First-principles data

RbHS(11-20) [#160], film 12.9 angstroms in thickness
functional: PET-OMat-S (machine-learned potential)
specific surface energy: 0.2 J/m^2

SrZn2 [#191]
functional: r²SCAN
lattice parameter a: 4.491 Å
c-axis length: 4.304 Å

Cu2CdGeS3Se [Cm], (010) surface, 3.9 Å film
functional: HSE
ionization potential: 6.4 eV

Ga2AlP3(100) [#5], film 11.6 angstroms in thickness
functional: GGA-PBEsol
ionization potential: 5.4 eV